CeBeSc2N4 (Cmcm, orthorhombic) by r2SCAN → theoretical Eg^dir 0.68 eV
LaCu3S3 (P-31m, trigonal) by HSE06 → theoretical band gap 2.04 eV
TlHfPS5 (P-1) by r2SCAN+rVV10 → NN P–S separation 1.98 Å, NN Hf–S separation 2.42 Å, NN Tl–S separation 3.20 Å
Mg2RhSi3 (P63/mmc, hexagonal) by r2SCAN → bare plasma frequency ωpl 2.43 eV, root-mean-square Fermi velocity 3.93 ×10⁵ m/s, product of electrical resistivity ρ and carrier mean free path λ 36.5 ×10⁻¹⁶ Ω m², ωp,min 1.83 eV, maximum plasma frequency 3.31 eV, ρ0λ along the best axis 20.0 ×10⁻¹⁶ Ω m²
Co4Ir5 (Immm, orthorhombic) by r2SCAN → relative change in magnetic moment per unit volumetric strain, (dM/M)/(dV/V) 1.29, bulk modulus (K) 279 GPa
Ti2Ta4C3P3 (C2/c, monoclinic) by r2SCAN → formation energy per atom -1.00 eV/atom
LaY2ZrN4 (P2/m, monoclinic) by r2SCAN → NN Zr–N separation 2.32 Å, NN Y–N separation 2.40 Å, NN La–N separation 2.51 Å
CsRb2CdF5 (Immm) by r2SCAN shifted to the HSE06 gap → direct-transition absorption onset at α = 1 × 10⁴ cm⁻¹ 7.18 eV, theoretical blueshift of the absorption onset from the bandgap 0.88 eV, direct-transition absorption onset at α = 10 × 10⁴ cm⁻¹ 7.84 eV, linear absorption coefficient (direct transitions, 589 nm) 0.00 per μm, ideal PCE at 0.5 μm absorber thickness (direct transitions only) 0.0 %